First-principles data

At the r2SCAN+D4 level, ordered Mg0.5Hg1.5SO [P3m1] shows a maximum zone-centre vibrational frequency of the computational cell of 452.7 cm^-1.
At the LDA level, ordered Sc0.5Al0.25In0.25N [Pmm2] shows a maximum zone-centre vibrational frequency of the computational cell of 674.7 cm^-1.
At the r2SCAN level, rock-salt LiBr [Fm-3m] shows a maximum zone-centre vibrational frequency of the computational cell of 191.3 cm^-1.
According to PBEsol, zinc-blende GaSb [F-43m] has a maximum zone-centre vibrational frequency of the computational cell of 222.5 cm^-1.
At the PBE level, SnTiPb2O6 [Fm-3m] shows a maximum zone-centre vibrational frequency of the computational cell of 768.1 cm^-1, a polycrystalline shear modulus in the Voigt-Reuss-Hill approximation of 41.25 GPa, a VRH Young's modulus of 113.9 GPa, a C11 of 262.5 GPa, a C12 of 106.9 GPa and a C44 of 26.20 GPa.
At the PBE level, Zn4Te3S [P-43m] shows a maximum zone-centre vibrational frequency of the computational cell of 240.9 cm^-1 and an alloy formation enthalpy from the F-43m parent compounds ZnTe and ZnS of 42.75 meV atom⁻¹.
According to r2SCAN, HgK4AsP [R3m] has a maximum zone-centre vibrational frequency of the computational cell of 326.4 cm^-1 and an alloy formation enthalpy from the R-3m parent compounds K4HgAs2 and K4HgP2 of 0.927 meV atom⁻¹.
According to PBEsol, ordered Hf0.5Ti0.5O2 [I4_1/a] has a maximum zone-centre vibrational frequency of the computational cell of 773.7 cm^-1.
At the PBE level, wolframite-type ScNbO4 [P2/c] shows a maximum zone-centre vibrational frequency of the computational cell of 788.9 cm^-1.
At the SevenNet-0 (machine-learned potential) level, ordered GaSb0.75As0.25 [P-43m] shows a maximum zone-centre vibrational frequency of the computational cell of 186.5 cm^-1 and an alloy formation enthalpy from the F-43m parent compounds GaSb and GaAs of 12.66 meV atom⁻¹.
At the PBE level, wurtzite ZnS shows a maximum zone-centre vibrational frequency of the computational cell of 322.9 cm^-1.
At the PBEsol level, zinc-blende CdS [F-43m] shows a maximum zone-centre vibrational frequency of the computational cell of 285.7 cm^-1.